Task: estimate the PBEsol on r2SCAN geometries result for one impact of a neutral 25 eV O atom on amorphous Si3N4 with NH2 and NH (rearranged configuration) (incident along the normal, on a line that passes 1.12 Å from N 4.2 Å below the top and 0.41 Å from Si 5.2 Å below the top, slab at 0 K, at the moment of the greatest force on the projectile) (remark: not checked against measurements; one trajectory, not a mean; a learned potential made the glass).
Answer: relative potential energy (reference: substrate at rest, projectile far from the surface) 10.74 eV

Q: What does RPBE on r2SCAN geometries give for one impact of a neutral 25 eV H atom on rearranged form of amorphous Al2O3 with F (incident along the normal, on a line that passes 1.32 Å from F 0.7 Å above the top and 1.45 Å from Al 0.5 Å below the top, slab at 0 K, at the moment of the greatest force on the projectile) (remark: not checked against measurements; one trajectory, not a mean; a learned potential made the glass)?
A: The relative potential energy (reference: substrate at rest, projectile far from the surface) is 12.76 eV.